Calculated properties

With rev-vdW-DF2, we obtain for H transfer to the surface, AlH3(N(CH3)3)* → AlH2(N(CH3)3)* + H*, on Al-terminated Ni2Al3(10-11) a stretched Al-H bond length in the TS geometry (bond breaking) of 2.98 angstrom, a ν_imag of the transition state (magnitude, slab frozen) of 392 cm⁻¹, a transition-state net Bader charge of the adsorbate of -1.29 e and a zero-point vibrational energy correction to the forward reaction barrier of -0.10 eV.